We ran r2SCAN on a random mixed crystal of Ir$_{0.5}$Co$_{1.5}$Al$_9$ (P2$_1$/c) and found that its ⟨d$_{NN}$(Co–Al)⟩ is 2.45 angstrom and its ⟨d$_{NN}$(Ir–Al)⟩ is 2.53 angstrom.
When a random mixed crystal of MgCr$_{0.5}$Ti$_{1.5}$O$_4$ (P1) is calculated with r²SCAN+U, the ⟨d$_{NN}$(Ti–O)⟩ is 2.06 angstrom and the ⟨d$_{NN}$(Cr–O)⟩ is 2.01 angstrom.
We ran r2SCAN on a random mixed crystal of Zr$_{0.25}$Y$_{0.75}$B$_2$ (P6/mmm) and found that its ⟨d$_{NN}$(Y–B)⟩ is 2.68 angstrom and its ⟨d$_{NN}$(Zr–B)⟩ is 2.63 angstrom.
We ran r²SCAN+U on a random mixed crystal of GdAl$_{0.375}$Ti$_{0.625}$O$_3$ (Pnma) and found that its ⟨d$_{NN}$(Ti–O)⟩ is 2.04 angstrom and its ⟨d$_{NN}$(Al–O)⟩ is 1.94 angstrom.
When a random mixed crystal of Al$_{0.5}$Fe$_{0.5}$Pt$_3$ (Pm-3m) is calculated with r2SCAN, the ⟨d$_{NN}$(Fe–Pt)⟩ is 2.75 angstrom and the ⟨d$_{NN}$(Al–Pt)⟩ is 2.75 angstrom.
When a random alloy of Ni0.375Mg0.625O (Fm-3m) is calculated with r²SCAN+U, the ⟨d$_{NN}$(Ni–O)⟩ is 2.10 angstrom and the ⟨d$_{NN}$(Mg–O)⟩ is 2.09 angstrom.
When a random alloy of YSi0.733Ga0.267 (Cmcm) is calculated with r2SCAN, the mean nearest-neighbour Si–Si distance is 2.50 angstrom, the ⟨d$_{NN}$(Si–Ga)⟩ is 2.53 angstrom and the mean nearest-neighbour Ga–Ga distance is 2.56 angstrom.
We ran r2SCAN on a random mixed crystal of B$_{0.077}$Al$_{0.923}$P (F-43m) and found that its ⟨d$_{NN}$(Al–P)⟩ is 2.37 angstrom and its ⟨d$_{NN}$(B–P)⟩ is 2.07 angstrom.
We ran r2SCAN on a random mixed crystal of RuAl$_{0.767}$Si$_{0.233}$ (Pm-3m) and found that its ⟨d$_{NN}$(Ru–Si)⟩ is 2.52 angstrom and its ⟨d$_{NN}$(Ru–Al)⟩ is 2.58 angstrom.
When a random alloy of Ti2In0.5Al0.5N (P63/mmc) is calculated with r2SCAN, the ⟨d$_{NN}$(Ti–In)⟩ is 2.92 angstrom, the ⟨d$_{NN}$(Ti–Al)⟩ is 2.89 angstrom, the mean nearest-neighbour In–In distance is 3.07 angstrom, the ⟨d$_{NN}$(In–Al)⟩ is 3.02 angstrom and the mean nearest-neighbour Al–Al distance is 2.97 angstrom.
When a random mixed crystal of Ni$_3$Si$_{0.5}$Sn$_{0.5}$ (Pm-3m) is calculated with r2SCAN, the ⟨d$_{NN}$(Ni–Si)⟩ is 2.48 angstrom and the ⟨d$_{NN}$(Ni–Sn)⟩ is 2.59 angstrom.
When a random mixed crystal of SnTe$_{0.75}$S$_{0.25}$ (Pnma) is calculated with r²SCAN+rVV10, the ⟨d$_{NN}$(Sn–S)⟩ is 2.65 angstrom and the ⟨d$_{NN}$(Sn–Te)⟩ is 2.97 angstrom.
When a random alloy of Ga0.867Ir0.133As (F-43m) is calculated with r2SCAN, the ⟨d$_{NN}$(Ga–As)⟩ is 2.46 angstrom and the ⟨d$_{NN}$(Ir–As)⟩ is 2.37 angstrom.
We ran r²SCAN+rVV10 on a random mixed crystal of Sn$_{0.625}$Ge$_{0.375}$S (Pnma) and found that its ⟨d$_{NN}$(Ge–S)⟩ is 2.44 angstrom and its ⟨d$_{NN}$(Sn–S)⟩ is 2.64 angstrom.
We ran r2SCAN on a random alloy of ZnSn0.75Si0.25P2 (I-42d) and found that its ⟨d$_{NN}$(Sn–P)⟩ is 2.51 angstrom and its ⟨d$_{NN}$(Si–P)⟩ is 2.29 angstrom.
We ran r²SCAN+rVV10 on a random mixed crystal of Bi$_2$Te$_{2.267}$Se$_{0.733}$ (R-3m) and found that its ⟨d$_{NN}$(Bi–Te)⟩ is 3.14 angstrom and its ⟨d$_{NN}$(Bi–Se)⟩ is 3.01 angstrom.
We ran r²SCAN+rVV10 on a random mixed crystal of Ca$_{0.5}$In$_{0.5}$Te (Fm-3m) and found that its ⟨d$_{NN}$(In–Te)⟩ is 3.14 angstrom and its ⟨d$_{NN}$(Ca–Te)⟩ is 3.16 angstrom.
When a random mixed crystal of V$_{0.5}$Ti$_{1.5}$AlC (P6$_3$/mmc) is calculated with r2SCAN, the ⟨d$_{NN}$(Ti–C)⟩ is 2.10 angstrom and the ⟨d$_{NN}$(V–C)⟩ is 2.03 angstrom.
When a random mixed crystal of Zn$_{0.5}$Mg$_{0.5}$Te (P6$_3$mc) is calculated with r²SCAN+rVV10, the ⟨d$_{NN}$(Mg–Te)⟩ is 2.77 angstrom and the ⟨d$_{NN}$(Zn–Te)⟩ is 2.65 angstrom.
When a random mixed crystal of Sr$_{0.312}$Ba$_{2.688}$GeO (Pnma) is calculated with r²SCAN+rVV10, the ⟨d$_{NN}$(Ba–O)⟩ is 2.72 angstrom and the ⟨d$_{NN}$(Sr–O)⟩ is 2.58 angstrom.
We ran r2SCAN on a random mixed crystal of Zr$_{0.75}$Ti$_{0.25}$ (P6$_3$/mmc) and found that its mean nearest-neighbour Ti–Ti distance is 3.05 angstrom, its ⟨d$_{NN}$(Ti–Zr)⟩ is 3.12 angstrom and its mean nearest-neighbour Zr–Zr distance is 3.17 angstrom.
We ran r2SCAN on a random mixed crystal of Ru$_{0.067}$Al$_{0.933}$As (F-43m) and found that its ⟨d$_{NN}$(Al–As)⟩ is 2.46 angstrom and its ⟨d$_{NN}$(Ru–As)⟩ is 2.38 angstrom.
We ran r2SCAN on a random mixed crystal of HfAl$_{0.5}$Mn$_{1.5}$ (P6$_3$/mmc) and found that its ⟨d$_{NN}$(Hf–Mn)⟩ is 3.02 angstrom, its ⟨d$_{NN}$(Hf–Al)⟩ is 3.03 angstrom, its mean nearest-neighbour Mn–Mn distance is 2.58 angstrom, its ⟨d$_{NN}$(Mn–Al)⟩ is 2.62 angstrom and its mean nearest-neighbour Al–Al distance is 2.67 angstrom.
When a random mixed crystal of Pd$_{0.25}$Al$_{0.75}$F$_3$ (R-3c) is calculated with r2SCAN, the ⟨d$_{NN}$(Al–F)⟩ is 1.81 angstrom and the ⟨d$_{NN}$(Pd–F)⟩ is 2.01 angstrom.
When a random mixed crystal of Ba$_{0.514}$Pb$_{0.486}$Te (Fm-3m) is calculated with r²SCAN+rVV10, the ⟨d$_{NN}$(Pb–Te)⟩ is 3.32 angstrom and the ⟨d$_{NN}$(Ba–Te)⟩ is 3.45 angstrom.
We ran r²SCAN+U on a random alloy of V0.25Ir0.75O2 (P42/mnm) and found that its ⟨d$_{NN}$(V–O)⟩ is 1.95 angstrom and its ⟨d$_{NN}$(Ir–O)⟩ is 1.98 angstrom.
We ran r2SCAN on a random mixed crystal of Ti$_{0.5}$Ge$_{0.5}$O$_2$ (P4$_2$/mnm) and found that its ⟨d$_{NN}$(Ge–O)⟩ is 1.90 angstrom and its ⟨d$_{NN}$(Ti–O)⟩ is 1.95 angstrom.
When a random mixed crystal of CuGa$_{0.625}$Al$_{0.375}$Se$_2$ (I-42d) is calculated with r2SCAN, the ⟨d$_{NN}$(Al–Se)⟩ is 2.41 angstrom and the ⟨d$_{NN}$(Ga–Se)⟩ is 2.43 angstrom.
We ran r2SCAN on a random mixed crystal of ZnGe$_{0.625}$Si$_{0.375}$N$_2$ (Pna2$_1$) and found that its ⟨d$_{NN}$(Si–N)⟩ is 1.76 angstrom and its ⟨d$_{NN}$(Ge–N)⟩ is 1.85 angstrom.
When a random mixed crystal of GaS$_{0.75}$Se$_{0.25}$ (P6$_3$/mmc) is calculated with r²SCAN+rVV10, the ⟨d$_{NN}$(Ga–Se)⟩ is 2.44 angstrom and the ⟨d$_{NN}$(Ga–S)⟩ is 2.33 angstrom.
We ran r²SCAN+U on a random mixed crystal of Mn$_{0.25}$Ni$_{0.75}$TiO$_3$ (R-3) and found that its ⟨d$_{NN}$(Ni–O)⟩ is 2.09 angstrom and its ⟨d$_{NN}$(Mn–O)⟩ is 2.16 angstrom.
We ran r2SCAN on a random mixed crystal of BeSe$_{0.892}$S$_{0.108}$ (F-43m) and found that its ⟨d$_{NN}$(Be–S)⟩ is 2.14 angstrom and its ⟨d$_{NN}$(Be–Se)⟩ is 2.23 angstrom.